Calculated properties

## In4SbTe3 (I4/mmm), (100) surface, 6.1 Å film
SOGGA results
work function Φ: 4.47 eV

## scandium cobalt silicide (Sc2Co3Si) (P6_3/mmc), (10-10)-oriented surface, d_slab = 4.3 Å
HSE06 hybrid DFT results
remark: doubtful
work function Φ: 3.26 eV

## AuPd2InSn2 intermetallic (P-3m1), (10-10)-oriented surface, d_slab = 15.9 Å
DFT (PBEsol) results
remark: doubtful: the cells may differ in a second way, such as a distortion that only some of them made, so their differences needn't come from the stated change
work function Φ: 4.62 eV

## Ba6Mg2In intermetallic (Fmmm), (001)-oriented surface, d_slab = 9.1 Å
HSE06 hybrid DFT results
work function Φ: 2.56 eV

## WMoS3Se (Cm), 2D sheet, 5 monolayers
rVV10 results
remark: doubtful
work function Φ: 5.75 eV

## SrAg2In5, (010) film, about 12 Å thick (on the ordered crystal's own axes), with Pb for the outermost In
r2SCAN meta-GGA results
work function Φ: 3.65 eV

## (10-10) Pd6SiSb2 surface (P-62m), d_slab = 6.0 Å
DFT-LDA results
work function Φ: 4.89 eV

## ZrTi3N2 (Amm2), (010) surface, 3.5 Å film
r2SCAN meta-GGA results
work function Φ: 3.77 eV

## Pt2PdNi6 (P42/mnm), (100) surface, 15.3 Å film
DFT (PBEsol) results
work function Φ: 4.92 eV

## MoMn2Ga intermetallic (Fm-3m), (110)-oriented surface, d_slab = 6.2 Å
DFT (PBEsol) results
work function Φ: 4.81 eV

## Rh3Cu intermetallic (I4/mmm), (100)-oriented surface, d_slab = 9.3 Å
r2SCAN meta-GGA results
work function Φ: 5.03 eV

## zinc indium antimonide (Zn2InSb2) (P-3m1), (11-20)-oriented surface, d_slab = 6.5 Å
HSEsol+SOC results
work function Φ: 4.78 eV

## V4ZnGeC2 (P-6m2), (11-20) surface, 5.9 Å film
DFT-LDA results
work function Φ: 3.83 eV

## ruthenium indium iodide (RuInI6) (C2), 2D sheet, 1 monolayer
DFT-LDA results
work function Φ: 5.40 eV

## CoAgCu4 intermetallic (P4mm), (110)-oriented surface, d_slab = 5.5 Å
HSE06 hybrid DFT results
work function Φ: 4.32 eV

## CaMg2Cu2 intermetallic (Cmc2_1), (110)-oriented surface, d_slab = 8.1 Å
r2SCAN meta-GGA results
work function Φ: 3.49 eV

## WCo4Al intermetallic (P-3m1), (10-10)-oriented surface, d_slab = 4.0 Å
r2SCAN meta-GGA results
work function Φ: 4.49 eV

## Ba6Pt2Au intermetallic (P-31m), (10-10)-oriented surface, d_slab = 20.5 Å
WC results
work function Φ: 1.10 eV

## FeCoSi (P-62m), (10-10) surface, 10.1 Å film
DFT (PBEsol) results
work function Φ: 4.66 eV

## CuNiO2, (100) film, about 7 Å thick (on the ordered crystal's own axes), with Na for the outermost Cu
r2SCAN meta-GGA results
work function Φ: 4.67 eV

## magnesium tin phosphide (MgSnP) (P4/nmm), (100)-oriented surface, d_slab = 8.8 Å
DFT-LDA results
remark: doubtful
work function Φ: 3.84 eV

## HfAu2Al intermetallic (P6_3/mmc), (10-10)-oriented surface, d_slab = 7.6 Å
r2SCAN+SOC results
work function Φ: 4.37 eV

## hafnium zirconium cobalt arsenide (HfZrCoAs) (P2_1/m), (100)-oriented surface, d_slab = 9.9 Å
HISS results
work function Φ: 3.99 eV

## Hf6MoAl intermetallic (I4/mmm), (100)-oriented surface, d_slab = 9.0 Å
r2SCAN meta-GGA results
work function Φ: 4.06 eV